When the gas-phase reaction AgBr → Ag + Br is calculated with PBE0-D3(BJ), the interatomic distance from silver to the bromine atom of the leaving ligand in the reactant is 2.406 Å, the total Wiberg-Mayer bond index to the leaving ligand is 0.73, the relaxed stretching force constant of the bond being broken is 158 N/m, the net charge on the dissociating ligand in the undissociated reactant from Bader analysis is -0.49 e and the electronic dissociation energy to frozen fragments is 282 kJ/mol.
When A15 Mo3Si in Pm-3n (r2SCAN structure) is calculated with PBEsol + Boltzmann transport with a constant relaxation time (remark: the same calculation in r2SCAN missed its lab check on Hall coefficients for a constant mean free path; the mean Hall coefficient's sign depends on the scattering that is assumed), the low-field ordinary Hall constant at 295 K (positive if hole-like) is 0.175 ×10⁻¹⁰ m³/C.
When the etch step (*O)3ZrF + HCl(g) → (*O)2ZrClF···*OH (HCl adding across the Zr-O back bond; Zr in place of the reacting Si atom) on α-cristobalite SiO2(101) with 4.9 single silanols per nm² (1.63 nm² cell) is calculated with r²SCAN+rVV10, the E_HOMO (slab, before reaction, vs. vacuum) is -8.23 eV, the slab conduction band minimum (CBM) including surface states, relative to vacuum, before reaction is -1.77 eV and the change in outward dipole moment per cell from the initial surface to the transition state is -0.08 e Å.
When the reaction Hf* + 4 F* + 2 SiCl4(g) → Hf vacancy + HfF2Cl2(g) + 2 SiFCl3(g) at a top Hf atom (originally bonded to 5 F and 1 O) on a-HfO₂ with 6.7 F/nm² (1.19 nm² cell) is calculated with rev-vdW-DF2//r²SCAN+rVV10 (remark: r2SCAN+rVV10 missed its lab check on which materials etch; one patch of a glass that a learned potential made; the surface is metastable, as it has a lower form), the overall energy of reaction per atom etched is 2.86 eV.
When a regular Si-O bond near the interface of HfO2/SiO2 on Si0.75Ge0.25(001) strained to Si (0.5 Å into the amorphous SiO2 from interface 1, the upper (001) face of Si0.75Ge0.25 against SiO2, total charge 0, reaction: Si-O + H2 → Si-H + H-O) is calculated with HISS + transition-state theory with a kT/h prefactor (remark: one path at one site in one model; may include a change elsewhere in the stack; the reactants have a lower arrangement; not checked against measurements), the log10 of the zero-point-energy-corrected forward reaction frequency in Hz (s⁻¹) at 125 °C is -12.8 and the log10 of the zero-point-energy-corrected forward reaction frequency in Hz (s⁻¹) at 400 °C is -2.1.
We ran ωB97X-D3(BJ) on the entrance-channel complex for gas-phase formation of Ta(SiCl₃)Cl₄ from TaCl₅ and SiCl₂ by insertion (singlet) and found that its d(Ta–Cl) for the bond broken by the reaction is 2.53 Å, its Mayer bond order of the reaction's scissile Ta–Cl bond is 0.58, its separation of the tantalum and silicon atoms between which the reaction forms a bond is 3.52 Å, its Ta-Si Mayer bond order (bond formed by the reaction) is 0.00, its separation of the silicon and chlorine atoms between which the reaction forms a bond is 2.34 Å and its Si-Cl Mayer bond order (bond formed by the reaction) is 0.65.
When one Al atom on free-standing monolayer 1H-WS2 with a vacancy of one W and all its six S neighbours (where it lands) is calculated with r²SCAN+rVV10, the Bader effective charge of Al, positive for electron loss is 0.57 e, the atomic moment of aluminum by Hirshfeld analysis is 0.04 Bohr magnetons, the total spin magnetic moment is 1 Bohr magnetons and the closest Al–W distance is 2.97 Å.
When Mn segregated to the Σ3(110) twist grain boundary of bcc Mo (most stable site, one solute atom per 0.84 nm²) is calculated with r²SCAN, the r_min(Mn–Mo) measured from the solute is 2.68 Å, the q_Bader of the Mn solute is 0.21 e, the magnetic moment of the Mn solute (Hirshfeld) is 3.27 Bohr magnetons and the manganese solute atomic volume from Voronoi analysis is 15.8 Å^3.
We ran DD-r²SCAN on Cl on O's site in cubic Y2O3 in Ia-3 (in its lowest form at each charge) (remark: the supercell may bias an open shell's anisotropy; not checked against measurements) and found that its lower bound over defect orientations of the formation energy change per unit tensile biaxial strain in the (001) plane, defect charge 0 is -168 meV/%, its upper bound over defect orientations of the formation energy change per unit tensile biaxial strain in the (001) plane, defect charge 0 is -95 meV/%, its dE_f/dε for uniaxial stress ∥ [110] (ε > 0 in tension, q = 0, min. over orientations) is -124 meV/% and its dE_f/dε for uniaxial stress ∥ [110] (ε > 0 in tension, q = 0, max. over orientations) is -11 meV/%.
When a single layer of NbOI₂-type NbOI₂ (at +2% strain along the metal-oxygen chain axis with the other axis held, relaxed from a polar start) is calculated with PBEsol (remark: not checked against measurements), the theoretical Eg is 0.88 eV.
We ran PBEsol on r²SCAN+rVV10 geometries on La-doped 180° (010) domain wall (La on the Hf site) in the polar orthorhombic Pca2_1 phase of Hf₀.₅Zr₀.₅O₂ (with the tetragonal pattern kept and the polar layers in register, cations ordered in planes that alternate along c, charge -1, defect at (0, 0, 0) of the non-polar parent's cell, one defect per 53 Å² of wall, wall moving with oxygen staying in its cation tetrahedron) (remark: not checked against measurements) and found that its DW migration barrier, defect-free, same wall area is 0.127 eV.
We ran B3LYP-D4/C-PCM on the third transition state in the aqueous cleavage of the Si-Si bond of Si(SiH3)(NH2)(OH)-SiH3 (a cluster model of silicon with nitrogen) by OH⁻ (3 further explicit waters, etchant at 1 mol/L, associative path; at this point: H transfer) and found that its length of the Si–Si bond to the leaving group is 4.112 Å and its imaginary frequency (absolute value) is 1101 1/cm.
When SiC in F4̄3m, no. 216 (in tension along [111], other stresses relaxed) is calculated with RPBE, the true stress at 1% elongation is 5.01 GPa, the true stress at 2.5% elongation is 12.1 GPa, the true stress at 5% elongation is 22.6 GPa, the true stress at 7.5% elongation is 31.3 GPa, the true stress at 10% elongation is 37.9 GPa and the true stress at 12.5% elongation is 41.9 GPa.
We ran r²SCAN+rVV10 with HSE06 band edges on calcium at the boron position in h-BN (remark: this method missed its lab check on levels) and found that its ZPL (e⁻ capture at q = 0) is 3.03 eV, its Franck–Condon shift for electron capture at charge 0 is 0.59 eV, its average vibrational quantum for electron capture by a centre of charge 0 is 111 meV, its classical CC-diagram barrier to nonradiative electron trapping by a defect of charge 0 is 2.51 eV and its emission linewidth at room temperature for electron capture by the 0 charge state is 0.61 eV.
When SiO* → O* + Si* on Ru(101̄5) is calculated with optB88-vdW//rev-vdW-DF2 (remark: not checked against measurements), the reaction energy E_rxn, non-interacting separate adsorbates is -0.18 eV.
When an In atom (bonded to 6 O; 3.84 Å from the defect) at an O vacancy (charge 0; the missing O was bonded to 3 In; nearest metals In at 1.8 Å, In at 1.9 Å, In at 2.5 Å, In at 3.2 Å and Zn at 3.5 Å) in amorphous In-Ga-Zn oxide (In:Ga:Zn = 2:1:2) is calculated with LAK on r²SCAN geometries (remark: such values missed their lab check, which had only other elements; a learned potential made the glass), the C_Q(¹¹⁵In) is -295 MHz.
When Ni_Si-V_Si pair in NiSi in Pnma, no. 62 is calculated with r²SCAN + transition-state theory with r²SCAN vibrations (remark: this method missed its lab check on diffusion in compounds; its lowest form is Ni vacancy plus 2 × Ni on Si's site; uses lower magnetic states in which it wasn't relaxed), the log10 Dd ∥ b (defect diffusivity in cm²/s, T = 300 °C) is -9.3.
When the reaction NH₃* + F* → NH₂* + HF* on the Rh(111) surface is calculated with optB88-vdW//rev-vdW-DF2 (remark: the same calculation in rev-vdW-DF2 missed its lab check; a lower minimum lies just before the saddle), the reaction barrier referenced to the separately adsorbed reactants is 0.71 eV.
When gaseous CoF(CO)2⁺ (quartet, cation of: dicarbonylfluorocobalt) is calculated with ωB97X-D3(BJ), the zero-point vibrational energy (ZPVE) is 0.459 eV, the lowest harmonic wavenumber ν̃_min is 54 1/cm and the highest normal-mode frequency (harmonic) is 2363 1/cm.
When a Ga atom (with a share of the trapped electrons; neighbours O at 1.85, 1.85 and 1.87 Å; nearest metal In at 2.56 Å; 2.82 Å from the defect) at interstitial H (charge -1; as a hydroxyl; nearest metals Ga at 2.5 Å, In at 2.7 Å, Ga at 2.8 Å, In at 3.0 Å and Zn at 3.1 Å) in amorphous multicomponent oxide with In, Ga and Zn cations in a mole ratio of 1:1:2 is calculated with r²SCAN (remark: a learned potential made the glass; the structure isn't a minimum in HSE06; metals trap two of the electrons, and in HSE06 such forms are almost never as stable as charge +1; includes a lasting rearrangement of the glass), the additional s electron count in the atom's sphere compared with its defect-free value is 0.06.
When nitrogen incorporated in place of oxygen in an amorphous In-Ga-O network (In-to-Ga ratio of 3 to 1) (at an O site originally bonded to Ga at 1.81 Å, Ga at 1.99 Å, In at 2.10 Å) is calculated with HSE06 (remark: a learned potential made the glass; not checked against measurements, and a related check on crystals missed; a single hole may be bound too weakly; one site in one model; includes a lasting rearrangement of the glass), the (0/1-) level's depth below the conduction band minimum is 0.74 eV and the (0/1-) level relative to the valence band maximum is 1.54 eV.
We ran r²SCAN on diffusion of nitrogen-site cobalt via nitrogen vacancies in TiTaN₂ in I4₁/amd, no. 141 (an ordered alloy) and found that its QB(Co, TS) from Bader charge analysis is -1.17 e, its local magnetic moment on Co in the transition state is 0.0 Bohr magnetons, its transition-state relaxation volume is 12.2 Å^3, its shortest Co–N separation in the transition-state geometry is 1.83 Å, its shortest Co–Ti separation in the transition-state geometry is 2.19 Å and its shortest Co–Ta separation in the transition-state geometry is 2.26 Å.
We ran r²SCAN+rVV10 on the reaction Hf(NMe2)4 → Hf(NMe2)3* + NMe2* (dissociative adsorption) on MgO(100) surface, no adsorbates or surface termination groups (1.41 nm² cell) (remark: not checked against measurements) and found that its precursor-state adsorption energy before reaction (negative = bound) is -1.88 eV.
When a Zn atom (bonded to 4 O; 2.83 Å from the defect) at interstitial H (charge -1; as H on metal; nearest metals Zn at 1.5 Å, In at 2.2 Å, Zn at 2.5 Å, In at 2.6 Å and Zn at 2.8 Å) in amorphous oxide of In and Zn in the atomic ratio 1:2 is calculated with HSE06 on r²SCAN geometries (remark: such values missed their lab check; a learned potential made the glass; usually not the lowest form at this charge; includes a lasting rearrangement of the glass), the ⁶⁷Zn NQCC (C_Q) is 19.2 MHz.